Simulation summary

amorphous SiO2 with 4.1 OH per nm², etch step (*O)3Si(OH) + HF(g) + HF(g) → (*O)3SiF + HF(g) + H2O(g) (HF replacing OH, with a second HF as the proton's relay), at a site where one Si atom starts bonded to O at 1.60, O at 1.63, O at 1.64, O at 1.64 Å, 1.45 nm² cell
functional: ωB97M-V//r²SCAN+rVV10 with a CCSD(T) cluster correction
remark: not checked against measurements; one patch of a glass that a learned potential made; one site of one small amorphous model; the surface is metastable, as it has a lower form
ΔEco-ads of the two molecules prior to reaction (negative means binding): -1.11 eV
energy change of reaction, separated reactants to products after desorption: -0.28 eV
E(adsorbed products) − E(separated reactants): -1.44 eV
combined desorption energy of the two gas-phase products: 1.15 eV